Computed values

Within vdW-DF-cx, orthorhombic WTaN2 in Amm2 (remark: doubtful: it includes the strain energy of another functional's geometry) is found to have a heat of formation of -1.05 eV per atom.

Within PET-MAD-S 1.6+D3(BJ) (machine-learned potential), tetragonal PbSrCl4 in P4/nmm is found to have a heat of formation of -2.04 eV per atom.

CsBiO2 in R-3m was studied in GGA-PBE, where its heat of formation equals -1.19 eV per atom.

Within LDA, orthorhombic Cd4STe3 in Pmm2 (remark: doubtful: it includes the strain energy of another functional's geometry) is found to have a heat of formation of -0.40 eV per atom.

CdZnSe2 in R-3m was studied in GGA-PBE, where its heat of formation equals -0.43 eV per atom.

trigonal InGe2SbTe5 in P3m1 was studied in r²SCAN (remark: doubtful: it includes the strain energy of another functional's geometry), where its heat of formation equals -0.13 eV per atom.

monoclinic BiAuCl4 in C2/m was studied in PBE+D3(BJ), where its heat of formation equals -0.66 eV per atom.

cubic SnZr3 in Fm-3m was studied in PW91, where its heat of formation equals -0.21 eV per atom.